DFT results

Crystal	Symmetry	Case	Method	Remark	Result
tetragonal HfFeGa5	P4/mmm	-3.6% uniaxial strain along [100], other dimensions held	DFT-HSE06	-	near-Fermi-level density of states (DOS, window half-width ≈ 0.2 eV) 0.241 states/eV per atom; total energy per atom referenced to zero strain 16.31 meV atom⁻¹; axial stress under uniaxial loading (tensile positive) -9.603 GPa
InAu2Bi	Pm	at 8 GPa	DFT-r2SCAN	-	near-Fermi-level density of states (DOS, window half-width ≈ 0.2 eV) 0.358 states/eV per atom; average vF 10.31 10⁵ m/s
orthorhombic Ag2CuIn	Pmmm	-	DFT-PBEsol	-	near-Fermi-level density of states (DOS, window half-width ≈ 0.2 eV) 0.287 states/eV per atom; average vF 11.54 10⁵ m/s; G_Hill 28.95 GPa; VRH-averaged elastic modulus E 79.97 GPa; polarization-averaged intraband plasma energy 8.428 eV; orientationally averaged ρλ figure of merit 8.882 10⁻¹⁶ Ω m²
BaIrO2	Cmcm	-	DFT-r2SCAN	-	near-Fermi-level density of states (DOS, window half-width ≈ 0.2 eV) 0.406 states/eV per atom
tetragonal Sc3Ni2Zn	P4/mmm	-	AM05	-	near-Fermi-level density of states (DOS, window half-width ≈ 0.2 eV) 0.668 states/eV per atom
NbMoPd	P4/nmm	-	DFT-r2SCAN	-	near-Fermi-level density of states (DOS, window half-width ≈ 0.2 eV) 0.629 states/eV per atom
tetragonal Ti4MoAl3	I4/mmm	-	SCAN	-	near-Fermi-level density of states (DOS, window half-width ≈ 0.2 eV) 0.813 states/eV per atom
Ti4N	Pm-3m	on the lattice of Zr4N	DFT (LDA)	-	near-Fermi-level density of states (DOS, window half-width ≈ 0.2 eV) 1.344 states/eV per atom; max. atomic spin moment ms 0.000 Bohr magnetons
CaMg3	Fm-3m	-	MS-B86bl	-	near-Fermi-level density of states (DOS, window half-width ≈ 0.2 eV) 0.556 states/eV per atom; average vF 6.729 10⁵ m/s
BaMn2SbAs	I4mm	-	DFT-HSE06	not the ground state; doubtful: it relaxed to a cell whose proportions differ from the given one's by over 8%	near-Fermi-level density of states (DOS, window half-width ≈ 0.2 eV) 0.134 states/eV per atom; spin polarization around the Fermi energy -9.51 %; max. atomic spin moment ms 4.566 Bohr magnetons
cubic FeTaF6	Fm-3m	-	vdW-DF-cx	-	near-Fermi-level density of states (DOS, window half-width ≈ 0.2 eV) 0.607 states/eV per atom; spin polarization around the Fermi energy -100 %; max. atomic spin moment ms 3.436 Bohr magnetons
tetragonal Pd4S	P-421c	-1% uniaxial strain along [110]	DFT (LDA)	-	near-Fermi-level density of states (DOS, window half-width ≈ 0.2 eV) 0.529 states/eV per atom